{"compound": "SiI₃CH₂CHCH₂(ads) → SiI₂CH₂CHCH₂(ads) + I(ads) on Si-terminated IrSi(011) (axes b < a < c)", "method": "RPBE//rev-vdW-DF2", "remark": "the reactant is unbound in this method, so this means little", "activation barrier from the adsorbed reactant [eV]": 0.53}
{"compound": "splitting of chemisorbed HF into fluorine and hydrogen adatoms on Mo(110) pre-covered by fluorine at 10.7 atoms/nm²", "system": "simulation cell of 1.12 nm² in the surface plane", "method": "optB88-vdW//rev-vdW-DF2", "remark": "the same calculation in rev-vdW-DF2 missed its lab check on clean surfaces' barriers; an adsorbed state may be short-lived; the layer has a lower arrangement that the search missed; the layer rearranges into a higher form than its reference, and a lower one may exist", "activation barrier from the adsorbed reactant [eV]": 0.51}
{"compound": "CHCHCHCHCHCHCCH(ads) → CHCHCHCHCCH(ads) + C₂H₂(ads) on Al-terminated theta-CuAl₂(001)", "method": "rev-vdW-DF2", "remark": "this method missed its lab check; the surface itself rearranges", "activation barrier from the adsorbed reactant [eV]": 1.65}
{"compound": "the reaction SiBr4* → SiBr3* + Br* on Si-terminated ZrSi2(021) (axes c < a < b)", "method": "RPBE//rev-vdW-DF2", "remark": "the reactant is unbound in this method, so this means little", "activation barrier from the adsorbed reactant [eV]": 0.28}
{"compound": "Cl-transfer step from adsorbed BCl₃ to the Ni(111) surface, BCl₃* → BCl₂* + Cl*", "method": "rev-vdW-DF2", "remark": "this method missed its lab check", "activation barrier from the adsorbed reactant [eV]": 0.07, "energy of the transition state relative to the gas-phase reactant [eV]": -1.08}
{"compound": "reaction Mo(cyclo[CCHCHCHCHCH])* → Mo* + cyclo[CCHCHCHCHCH]* on Si-terminated tetragonal MoSi2(112)", "method": "RPBE//rev-vdW-DF2", "remark": "DFT didn't follow the whole path", "activation barrier from the adsorbed reactant [eV]": 1.71}
{"compound": "H-transfer step from adsorbed CHCHCHCHCO to the Co(0001) surface, CHCHCHCHCO* → CCHCHCHCO* + H*", "method": "RPBE//rev-vdW-DF2", "activation barrier from the adsorbed reactant [eV]": 0.45}
{"compound": "surface dissociation step CH₃OH* + * → CH₃O* + H* on Al/Ir-terminated IrAl(110)", "method": "r2SCAN+rVV10//rev-vdW-DF2", "remark": "the same calculation in rev-vdW-DF2 missed its lab check", "activation barrier from the adsorbed reactant [eV]": 0.52, "energy of the transition state relative to the gas-phase reactant [eV]": -0.34}
{"compound": "surface dissociation step SiCl₂I* + * → SiClI* + Cl* on Co/Si-terminated CoSi(100)", "method": "RPBE//rev-vdW-DF2", "activation barrier from the adsorbed reactant [eV]": 0.32}
{"compound": "dissociation of adsorbed SiI₄ into SiI₃* and I* on Si-terminated TaSi₂(101̄2)", "method": "RPBE//rev-vdW-DF2", "remark": "it probably has a faster way to split; the reactant is unbound in this method, so this means little", "activation barrier from the adsorbed reactant [eV]": 0.07}
{"compound": "the reaction cyclo[C(CH3)(NCH3)N(CH3)Si]* → SiC(CH3)(NCH3)2* on Ru(10-11)", "method": "optB88-vdW//rev-vdW-DF2", "remark": "the same calculation in rev-vdW-DF2 missed its lab check; a pose with a barely broken bond is lower; only an estimate, as no saddle converged; further bonds break past the saddle", "activation barrier from the adsorbed reactant [eV]": 2.13}
{"compound": "the reaction AlH2Cl* → AlHCl* + H* on Al/Co-terminated CoAl(110)", "method": "r2SCAN+rVV10//rev-vdW-DF2", "remark": "the same calculation in rev-vdW-DF2 missed its lab check; the slab's lower magnetic state isn't used", "activation barrier from the adsorbed reactant [eV]": 0.01, "energy of the transition state relative to the gas-phase reactant [eV]": -4.06}
{"compound": "the reaction cyclo[CH2CH2CH2CH2CH2CH2CH2CH]* → cyclo[CH2CH2CH2CH2CH2CH2CHCH]* + H* on Rh(211)", "method": "optB88-vdW//rev-vdW-DF2", "remark": "the same calculation in rev-vdW-DF2 missed its lab check", "activation barrier from the adsorbed reactant [eV]": 0.14}
{"compound": "dissociation of CHNH* into CH* and NH* on Mo/N-terminated β-Mo₂N(001)", "method": "optB88-vdW//rev-vdW-DF2", "remark": "the same calculation in rev-vdW-DF2 missed its lab check", "activation barrier from the adsorbed reactant [eV]": 1.71}
{"compound": "reaction cyclo[C(CH3)N(CH3)SiHN(CH3)]* → SiHN(C(CH3)(NCH3))(CH3)* on Ir(111)", "method": "optB88-vdW//rev-vdW-DF2", "remark": "the same calculation in rev-vdW-DF2 missed its lab check", "activation barrier from the adsorbed reactant [eV]": 0.86}
{"compound": "the reaction C2H6* → C2H5* + H* on Si-terminated tetragonal WSi2(112)", "method": "r2SCAN+rVV10//rev-vdW-DF2", "remark": "the same calculation in rev-vdW-DF2 missed its lab check", "activation barrier from the adsorbed reactant [eV]": 1.27, "energy of the transition state relative to the gas-phase reactant [eV]": 1.03}
{"compound": "the reaction SiI3* → SiI2* + I* on Si/Ti-terminated C54-TiSi2(131) (axes a < b < c)", "method": "optB88-vdW//rev-vdW-DF2", "remark": "the same calculation in rev-vdW-DF2 missed its lab check; the path may rise further; the barrier may be far too high, as the path may not begin at the reactant's lowest pose; only an estimate, as no saddle converged; further bonds break past the saddle", "activation barrier from the adsorbed reactant [eV]": 0.35}
{"compound": "CH₃CH₂C* → CH₃CHC* + H* step on ruthenium/silicon-terminated CsCl-type RuSi(110)", "method": "rev-vdW-DF2", "remark": "this method missed its lab check", "activation barrier from the adsorbed reactant [eV]": 0.37}
{"compound": "surface dissociation step Ti(NH₂)I* + * → Ti(NH₂)* + I* on N/Ti-terminated TiN(100)", "method": "r2SCAN+rVV10//rev-vdW-DF2", "remark": "the same calculation in rev-vdW-DF2 missed its lab check; the top lies below the separated reactants or products", "activation barrier from the adsorbed reactant [eV]": 1.23}
{"compound": "reaction Sc(MeCp)2* → Sc(MeCp)* + (MeCp)* on Al/Sc-terminated Al3Sc(111)", "method": "RPBE//rev-vdW-DF2", "remark": "DFT didn't follow the whole path", "activation barrier from the adsorbed reactant [eV]": 0.35}
{"compound": "the reaction Al(CH3CH(CH2)CH3)I2* → AlI2* + CH3CH(CH2)CH3* on Al-terminated Al3Ti(110)", "method": "rev-vdW-DF2", "remark": "this method missed its lab check; an adsorbate has partly split", "activation barrier from the adsorbed reactant [eV]": 0.41}
{"compound": "reaction cyclo[CH(SiH)CHCHCHCH]* → cyclo[CH(Si)CHCHCHCH]* + H* on Ni/Si-terminated NiSi(010) (axes b < a < c)", "method": "optB88-vdW//rev-vdW-DF2", "remark": "the same calculation in rev-vdW-DF2 missed its lab check", "activation barrier from the adsorbed reactant [eV]": 0.71}
{"compound": "dissociation of adsorbed AlClI₃ into AlClI₂* and I* on Al-terminated Al₃Ta(110)", "method": "rev-vdW-DF2", "remark": "this method missed its lab check; a bond is so stretched that an adsorbate may be little more than its pieces", "activation barrier from the adsorbed reactant [eV]": 0.03}
{"compound": "the reaction AlH2(Me-amd)* → AlH2* + Me-amd* on Al/Ni-terminated NiAl(110)", "system": "Me-amd: N,N'-dimethylacetamidinate", "method": "rev-vdW-DF2", "remark": "this method missed its lab check", "activation barrier from the adsorbed reactant [eV]": 0.67, "energy of the transition state relative to the gas-phase reactant [eV]": -1.48}